Simulation summary

formula & symmetry & system & theory & remark & result & lab value \\
\hline
TaGe & F-43m & - & revTPSS & doubtful: it includes the strain energy of another functional's geometry & ΔE_f 1.14 eV atom⁻¹ & - \\
monoclinic SrBa2YTe4 & P2/m & on the lattice of SrCa2YTe4 & DFT-r2SCAN & - & density of states within about 0.2 eV of the Fermi energy 0.256 states/eV per atom; arithmetic mean of the Voigt and Reuss shear moduli 29.61 GPa; VRH-averaged elastic modulus E 78.01 GPa; VRH Poisson's ratio 0.317; aggregate compressional wave velocity V_P 4.246 km/s; shear sound speed (polycrystalline) 2.197 km/s & - \\
orthorhombic Ti2MoAl3 & Cmmm & - & EAM (force field) & - & softest optical mode frequency at q = 0 (negative if unstable) 121.3 cm-1 & - \\
HgSnSeTe & P63mc & - & LAK & - & strong-absorption onset (α = 10 μm⁻¹) 1.645 eV; R at 589 nm 34.92 %; optical constant n at 589 nm 3.592; 589 nm extinction coefficient 0.995; optical constant n at 193 nm 1.339; 193 nm extinction coefficient 2.045 & - \\
rhombohedral As8Te3 & R-3m & -1.5% biaxial strain in the (0001) plane & rev-vdW-DF2 & - & mean atomic volume 24.2 Å³/atom & - \\
Sn6PdSe2 & P-62m & - & DFT-r2SCAN & - & calculated band gap 0.00 eV & - \\
hexagonal Mg2ZnBN3 & P63/mmc & -2.25% biaxial strain in the (0001) plane & GLLB-SC & - & electron band mass 0.26 m0 & - \\
orthorhombic Sc2NbSbO8 & Cmmm & - & DFT-PBEsol & - & mean atomic volume 11.8 Å³/atom & - \\
orthorhombic MgGa2SiN4 & Pmm2 & - & DFT (LDA) & doubtful: it includes the strain energy of another functional's geometry & ΔE_f -0.97 eV atom⁻¹ & - \\
scheelite CaWO4 & - & - & EV93 & - & strong-absorption onset (α = 10 μm⁻¹) 4.689 eV; R at 589 nm 13.33 %; optical constant n at 589 nm 2.150; 589 nm extinction coefficient 0.000; optical constant n at 193 nm 1.961; 193 nm extinction coefficient 0.710 & refractive index = 1.94 (at 420 nm) \\
rock salt YSe & Fm-3m & +1.6% uniaxial strain along [001] & DFT-r2SCAN & - & theoretical density 5.762 g/cm3; average nearest-neighbor distance ⟨d_NN⟩ 2.875 Å; shortest Y–neighbor distance in the first coordination shell 2.875 Å; distance from Y to its farthest first-shell neighbor 2.926 Å; average lateral strain -0.171 % & - \\
K2SrCd2Te4 & C2/m & -0.8% biaxial strain in the (010) plane & DFT-r2SCAN & - & electron band mass 0.24 m0 & - \\
tetragonal Cd4MnPd5 & P4/mmm & no spin & DFT-HSE06 & doubtful: the cell isn't fully relaxed & density of states within about 0.4 eV of the Fermi energy 0.405 states/eV per atom; energy relative to the FM-initialized state 4627 meV per Mn atom & - \\
orthorhombic TaAl2O4 & Imma & - & DFT-PBEsol & - & mean atomic volume 10.2 Å³/atom & - \\
rhombohedral ScGaB2O6 & R-3 & - & HSE06+BSE & - & binding energy of the lowest zero-momentum exciton 1.155 eV; optical gap (lowest bright exciton) 5.570 eV; refractive index at 589 nm including excitonic effects 1.974 & - \\
orthorhombic CH4N2Se & Pnma & on the lattice of CH4N2S & DD-RSH-CAM & - & calculated band gap 5.60 eV & - \\
Cs4Hg2AsSb & Amm2 & - & PET-OMat-S (machine-learned potential) & - & mean atomic volume 46.7 Å³/atom & - \\
orthorhombic Sc2S2Se & Immm & +1.5% shear strain between [001] and [100] & DD-RSH-CAM & - & calculated band gap 2.38 eV & - \\
ZrRuCo4 & F-43m & -2% biaxial strain in the (001) plane & DFT-r2SCAN & - & density of states within about 0.2 eV of the Fermi energy 0.951 states/eV per atom; spin polarization ratio near the Fermi energy -51.57 %; maximum spin magnetic moment on a single atom 1.712 μ_B & - \\
orthorhombic MgZn3STe3 & Amm2 & -1% uniaxial strain along [100] & BLYP & - & orientationally averaged effective hole mass (harmonic average) 0.242 m0 & - \\
BaCaMn8As4 & P2/m & - & DFT-r2SCAN & doubtful: the cells may be in different spin or electronic states, so their differences needn't come from the stated change & average distance from the Ba site to its 6 nearest neighbors 3.276 Å & - \\
hexagonal Cr3Ge & P63/mmc & - & MACE-MPA-0 (machine-learned potential) & - & mean atomic volume 12.1 Å³/atom & - \\
trigonal InAl6BN8 & P3m1 & - & DD-r²SCANH & - & calculated lowest direct bandgap 3.298 eV & - \\
rhombohedral AgCu8In3 & R3m & - & DFT-PBEsol & - & density of states within about 0.4 eV of the Fermi energy 0.369 states/eV per atom & - \\